Task: estimate the PET-OMat-S (machine-learned potential) result for C1 Ga1 Mo1 Re1 (#164).
Answer: lowest zone-center optical phonon frequency (negative if imaginary) 52.46 cm^-1

Task: estimate the DFT-r2SCAN result for Ga2 In3 Lu3 Ni1 (#189) (keeping the Lu3NiGa2Al3 lattice).
Answer: nearest-neighbor distance averaged over all atoms 2.667 angstrom and mean distance d_avg of the 6 nearest atoms from the In site 2.710 angstrom

Task: estimate the SevenNet-l3i5 (machine-learned potential) result for Pd4SnSb (P4mm).
Answer: formation energy -0.49 eV per atom

Task: estimate the EAM (force field) result for Co8 Pt1 (#139).
Answer: lowest zone-center optical phonon frequency (negative if imaginary) 119.5 cm^-1

Task: estimate the DFT-r2SCAN result for Ge2 In1 Te3 (#71).
Answer: electronic DOS in a window of about ±0.2 eV centered on the Fermi energy 0.331 states/eV per atom

Q: What does DFT-r2SCAN give for Ti2CoNiSi2 (R3m) (+3% biaxial strain in the (0001) plane)?
A: The theoretical bandgap energy is 0.00 eV.

Task: estimate the DFT-r2SCAN result for PtNi2In4 (R-3m).
Answer: atomic volume 19.3 Å^3/atom

Q: What does SevenNet-l3i5 (machine-learned potential) give for As3 Ir4 Mn1 Nd2 (#115) (remark: doubtful: it relaxed to a cell whose proportions differ from the given one's by over 8%; without LO-TO splitting)?
A: The top zone-centre optical mode is 265 cm^-1.